Calculated properties

crystal	space group	system	theory	remark	result
KNbS₃	#38	-3.6% [001] uniaxial strain, lateral dimensions fixed	LDA	-	energy relative to the unstrained structure 8.858 meV/atom; σ (uniaxial, tension positive) -3.470 GPa
Mg₂TiSiN₄	#31	biaxially strained by +1.5% in the (001) plane	PBEsol	-	energy relative to the unstrained structure 4.059 meV/atom; average in-plane stress (tensile positive) 3.756 GPa
Cd₂SnPbPAs₃	#1	biaxially strained by +3% in the (001) plane	PBEsol	-	energy relative to the unstrained structure 9.260 meV/atom; average in-plane stress (tensile positive) 1.767 GPa
NiSi₂	#225	biaxially strained by -1.5% in the (001) plane	PBEsol	doubtful	energy relative to the unstrained structure 2.256 meV/atom
La4Pb2O	I4/mmm	-3.6% uniaxial strain along [100], other dimensions held	PET-OMat-S (machine-learned potential)	-	energy relative to the unstrained structure 12.96 meV/atom; σ (uniaxial, tension positive) -3.986 GPa
ordered Zn₀.₅Hg₀.₅S₀.₅Se₀.₅	#156	biaxially strained by -1.5% in the (101̄0) plane	rVV10+U	-	energy relative to the unstrained structure 3.038 meV/atom; average in-plane stress (tensile positive) -1.253 GPa
Ga₆AlBN₄As₄	#1	biaxially strained by -1.5% in the (001) plane	PBEsol	-	energy relative to the unstrained structure 4.768 meV/atom; average in-plane stress (tensile positive) -3.288 GPa
ordered Ba₀.₇₅Sr₀.₂₅NiO₂	#44	uniaxial strain ε = +1% along [001]	PBEsol	-	energy relative to the unstrained structure 0.517 meV/atom; σ (uniaxial, tension positive) 1.307 GPa
ordered Sr₃Si₀.₇₅Ge₀.₂₅O	#6	+3% [001] uniaxial strain, lateral dimensions fixed	PET-OMat-S (machine-learned potential)	-	energy relative to the unstrained structure 5.228 meV/atom; σ (uniaxial, tension positive) 2.027 GPa
L12 Fe₃Pt	-	+1% biaxial strain parallel to (111), zero out-of-plane strain	MACE-MPA-0 (machine-learned potential)	-	energy relative to the unstrained structure 3.124 meV/atom; average in-plane stress (tensile positive) 3.752 GPa
Mg7CdSi4	P-43m	+0.75% shear strain between [110] and [001]	PBEsol	-	energy relative to the unstrained structure 0.141 meV/atom; shearing stress 0.299 GPa
Ag2InSeS2	Cc	+1% biaxial strain in the (001) plane	MACE-MPA-0 (machine-learned potential)	-	energy relative to the unstrained structure 1.041 meV/atom; average in-plane stress (tensile positive) 0.647 GPa